First-principles data

formula  space group  case  experiment  theory  theoretical electronic band gap [eV]
Bi11In20SbSe48  F222  no spin  -  HSEsol  1.69
Nb7NiLi24O28  P1, triclinic  -  -  r²SCAN  0.63
Pd2Y2Ca  R-3, rhombohedral  spin-restricted  -  r2SCAN+rVV10  0.00
AlCd24Hg8Te32  Cm, monoclinic  spin-restricted  -  r2SCAN+rVV10  0.00
Sr3TeO6  P2_1/c, monoclinic  -  -  r²SCAN  4.08
Sn8Cd7MgCu16S32  I-42m, tetragonal  -  -  r2SCANh  1.04
Sr2PbTeO6  C2/m  -  -  HSE  3.33
Mo4SrBa3O16  P1, triclinic  -  -  HSE  5.64
NiLiSbO4  Imma, orthorhombic  -  -  r2SCAN+U  2.15
RhNiGe  Pnma, orthorhombic  -  -  r²SCAN  0.00
Ru2Ge  Pnma  -  -  HSE  0.00
GaLa3Se2  Fddd, orthorhombic  -  -  HSE  0.00
TcSn7Zn8Cu8Ag8Se32  C2, monoclinic  -  -  r2SCAN+rVV10  0.00
rock-salt SrSe  Fm-3m, cubic  -  band gap 3.81 eV (NaCl structure, 2 K, indirect, X-Gamma)  HSE  3.10
Sr6Si2O  P2_1/c, monoclinic  -  -  G0W0 with spin-orbit coupling  0.76
InAsO3  R-3, rhombohedral  -  -  HSE06+D3  4.13